Crystal & Space group & System & Theory & Remark & Result \\
\hline
InAl3N3As & P3m1 & +1% biaxial strain in the (0001) plane & DFT (PBEsol) & - & volume 14 Å³ per atom \\
Sn2PtS2Se4 & - & sheet, +0.8% biaxial strain in its plane & DFT (PBE) & - & energy relative to the unstrained cell 1.387 meV/atom; mean in-plane stress, positive in tension 0.659 N/m \\
TlCsAs2F12 & P-1, no. 2 & ε_biax = -1.2% in the (001) plane & DFT (PBE) & - & lattice constant a 5.197 Å; lattice constant b 5.204 Å; lattice constant c 10.65 Å; density 4.221 g/cm³; mean distance to the nearest neighbour 1.944 Å; shortest distance from Tl to its first shell of neighbours 3.076 Å \\
CdPbSSe & R3m, no. 160 & 2 GPa & PET-OMat-S (machine-learned potential) & - & volume 24 Å³ per atom \\
NiFeMo4B4 & C2/m, no. 12 & - & SevenNet-l3i5 (machine-learned potential) & without LO-TO splitting & highest zone-center phonon frequency 585 cm⁻¹ \\
tetragonal perovskite barium titanate & - & ε_biax = -1.5% in the (100) plane & LAK & - & hole mass (harmonic mean over directions) 1.226 m_e; energy relative to the unstrained cell 4.929 meV/atom; mean in-plane stress, positive in tension -3.820 GPa \\
In (indium) & P63/mmc, no. 194 & relaxed from P63/mmc & PET-OMat-S (machine-learned potential) & - & energy relative to the bcc structure -10.00 meV/atom \\
PdCoFe2 & Cmcm, no. 63 & - & DFT (LDA) & - & net magnetic moment 1.8 μB per atom \\